Simulation summary

According to PBEsol ΔSCF on r2SCAN+rVV10 geometries, a Si atom (bonded to 2 N and 2 C) of intact adsorbed SiMe2(NMe2)2 on clean Al(111) (coverage 0.91 per nm²) (remark: its lab check passed, but had no case like this; the hole is probably overscreened in this small cell) has a Si 2p3/2 BE (vs. EF, one-point calibration to experiment) of 102.07 eV. At the RPBE ΔSCF on r2SCAN+rVV10 geometries level, a Si atom (in SiH; bonded to H, and to 4 Ta of the surface) of reacted SiH2Cl2 (split into SiH (on Ta), H (on Ta) and 2 × Cl (on Ta)) on bare Ta(110) (coverage 0.81 per nm²) (remark: its lab check passed, but had no case like this; other products may be lower) shows a Si 2p3/2 BE (vs. EF, one-point calibration to experiment) of 98.27 eV.